a-Si24Ge16S44Se16 was studied in r2SCAN+rVV10 (remark: a learned potential made the glass; this method failed its lab check; its conductivities tend to be low), where its thermal conductivity at room temperature from Allen-Feldman theory equals 0.198 W/(m K) and its Dth at room temperature equals 0.151 mm²/s.
H on O's site in amorphous Al3O3N (mean over sites) was studied in r2SCAN meta-GGA (remark: the same calculation in HSE06 failed its lab check in oxides; a learned potential made the glass), where its donor level (+1/0) above Ev equals 3.26 eV, its acceptor level (0/−1) above Ev equals 2.68 eV and its transition level (+1/−1) above Ev equals 2.97 eV.
Within r2SCAN+rVV10, a-Al0.56Hf0.33Si0.11O0.688N0.688 (remark: a learned potential made the glass; this method failed its lab check; its conductivities tend to be low) is found to have a thermal conductivity at room temperature from Allen-Feldman theory of 0.855 W/(m K) and a Dth at room temperature of 0.370 mm²/s.
a-Ge41S22Te19Se18 was studied in r2SCAN+rVV10 (remark: a learned potential made the glass), where its mass density (ρ) equals 4.385 g/cm3, its Young's modulus equals 24.491 GPa, its mean coordination equals 2.813, its average bond distance equals 2.448 Å and its formation energy equals -0.123 eV/atom.